First-principles data

We ran DFT (r2SCAN) on a pair made of an interstitial hydrogen atom and a substitutional sulfur impurity at the oxygen site in monoclinic hafnium(IV) oxide (P21/c, #14) (charge +3, on the O site with 3 Hf at 2.04 to 2.14 Å) and found that its Q_O (Bader, single atom at r = 3.0 Å from the defect centre) is -1.34 e, its Q_Hf (Bader, single atom at r = 3.3 Å from the defect centre) is 2.66 e, its Q_O (Bader, single atom at r = 3.4 Å from the defect centre) is -1.36 e, its Q_O (Bader, single atom at r = 3.5 Å from the defect centre) is -1.33 e, its Bader charge on a single Hf atom at 3.5 Å from the defect centre, the lower of 2 distinct values there is 2.56 e and its Hf QTAIM charge (single atom, 3.5 Å from the defect centre, higher-valued of 2 site types there) is 2.65 e.